Computed values

a free-standing (101) film of 8 cation layers cut from polar orthorhombic (Pca21) Hf0.5Zr0.5O2 (polar axis c, Hf and Zr in alternate planes, with 1 × (O replaced by N on the positive face and H⁺ added on the negative face) per 37 Å² cell) was studied in r2SCAN+rVV10 (remark: not checked against measurements), where its Δd_1,2/d_bulk (cation layers counted from the positive-polarization face) equals -6.9 %, its Δd_2,3/d_bulk (cation layers counted from the positive-polarization face) equals 0.2 %, its Δd_3,4/d_bulk (cation layers counted from the positive-polarization face) equals 1.4 % and its Δd_4,5/d_bulk (cation layers counted from the positive-polarization face) equals 0.2 %.